DFT results

amorphous In2O3 (a-In2O3), O atom (bonded to 4 In; 3.45 Å from the defect) at interstitial H (charge -1; as H on metal; nearest metals In at 1.9 Å, In at 2.0 Å, In at 2.9 Å, In at 3.3 Å and In at 3.4 Å) by LAK on r²SCAN geometries (remark: such values missed their lab check; a learned potential made the glass; the structure isn't a minimum in HSE06; usually not the lowest form at this charge) -> NQCC C_Q for ¹⁷O 2.38 MHz
amorphous In-Ga-Zn oxide (In:Ga:Zn = 2:3:1), O atom (bonded to 2 In and 1 Ga at 1.82 to 2.21 Å), defect-free, quenched sample 6 by HSE06 on r²SCAN geometries (remark: such values missed their lab check; a learned potential made the glass) -> NQCC C_Q for ¹⁷O 5.51 MHz
amorphous indium-gallium oxide (2:1 In:Ga), O atom (bonded to 2 In and 1 Ga; 3.67 Å from the defect) at interstitial H (charge +1; as a hydroxyl; nearest metals In at 2.6 Å, Ga at 2.6 Å, In at 2.7 Å, In at 2.8 Å and In at 3.5 Å) by HSE06 on r²SCAN geometries (remark: such values missed their lab check; a learned potential made the glass; the sign means little, as η is near 1) -> NQCC C_Q for ¹⁷O -6.25 MHz
amorphous oxide with a metal composition of In:Ga:Zn = 4:2:3, O atom (bonded to 4 In; 2.92 Å from the defect) at an O vacancy (charge 0; the missing O was bonded to 2 In and 1 Zn; nearest metals In at 1.8 Å, Zn at 2.0 Å, In at 2.1 Å, In at 3.5 Å and Ga at 3.5 Å) by HSE06 on r²SCAN geometries (remark: such values missed their lab check; a learned potential made the glass) -> NQCC C_Q for ¹⁷O 2.00 MHz
amorphous indium-gallium oxide (3:1 In:Ga), O atom (bonded to 3 In and 1 Ga at 2.17 to 2.30 Å), pristine, quenched model 7 by HSE06 on r²SCAN geometries (remark: such values missed their lab check; a learned potential made the glass) -> NQCC C_Q for ¹⁷O 4.31 MHz
amorphous indium-gallium oxide (1:1 In:Ga), O atom (bonded to 4 In; 3.24 Å from the defect) at an O vacancy (charge +2; the missing O was bonded to 3 In; nearest metals In at 2.7 Å, In at 2.7 Å, Ga at 2.8 Å, In at 2.9 Å and In at 3.2 Å) by r2SCAN meta-GGA (remark: such values missed their lab check; a learned potential made the glass) -> NQCC C_Q for ¹⁷O -2.16 MHz, electric field gradient asymmetry parameter 0.45
amorphous In-Ga-Zn oxide (In:Ga:Zn = 1:4:1), O atom (bonded to 1 In and 2 Ga; 2.89 Å from the defect) at interstitial H (charge -1; as H on metal; nearest metals Ga at 1.6 Å, Zn at 1.8 Å, Ga at 2.8 Å, Ga at 2.9 Å and Ga at 3.0 Å) by HSE06 on r²SCAN geometries (remark: such values missed their lab check; a learned potential made the glass; usually not the lowest form at this charge) -> NQCC C_Q for ¹⁷O 6.01 MHz
amorphous oxide with a metal composition of In:Ga:Zn = 10:1:1, O atom (bonded to 3 In; 1.71 Å from the defect) at interstitial H (charge -1; as a hydroxyl; nearest metals Ga at 2.5 Å, In at 2.7 Å, In at 2.9 Å, In at 2.9 Å and In at 2.9 Å) by LAK on r²SCAN geometries (remark: such values missed their lab check; a learned potential made the glass; metals trap two of the electrons, and in HSE06 such forms are almost never as stable as charge +1) -> NQCC C_Q for ¹⁷O -3.72 MHz
amorphous indium-zinc oxide (2:1 In:Zn), O atom (bonded to 4 In; 3.71 Å from the defect) at interstitial H (charge +1; as a hydroxyl; nearest metals In at 2.7 Å, In at 2.8 Å, Zn at 2.8 Å, In at 2.9 Å and In at 3.1 Å) by LAK on r²SCAN geometries (remark: such values missed their lab check; a learned potential made the glass; the sign means little, as η is near 1) -> NQCC C_Q for ¹⁷O -1.65 MHz
amorphous gallium-zinc oxide (1:1 Ga:Zn), O atom (bonded to 2 Ga and 1 Zn; 2.36 Å from the defect) at an O vacancy holding two H (charge +2; as one H on metal and a hydroxyl; the missing O was bonded to 2 Ga and 1 Zn; nearest metals Ga at 1.7 Å, Ga at 1.9 Å, Zn at 2.3 Å, Zn at 2.7 Å and Ga at 3.4 Å) by r2SCAN meta-GGA (remark: such values missed their lab check; a learned potential made the glass) -> NQCC C_Q for ¹⁷O 4.57 MHz, electric field gradient asymmetry parameter 0.30
amorphous oxide with a metal composition of In:Ga:Zn = 1:1:4, O atom (bonded to 1 Ga and 2 Zn at 1.84 to 2.00 Å), pristine, quenched model 6 by r2SCAN meta-GGA (remark: such values missed their lab check; a learned potential made the glass) -> NQCC C_Q for ¹⁷O 4.97 MHz, electric field gradient asymmetry parameter 0.34
amorphous In-Ga oxide (In:Ga = 1:5), O atom (bonded to 3 Ga; 3.15 Å from the defect) at interstitial H (charge +1; as a hydroxyl; nearest metals Ga at 2.4 Å, In at 2.6 Å, Ga at 2.7 Å, Ga at 2.9 Å and Ga at 3.0 Å) by r2SCAN meta-GGA (remark: such values missed their lab check; a learned potential made the glass) -> NQCC C_Q for ¹⁷O 6.81 MHz, electric field gradient asymmetry parameter 0.34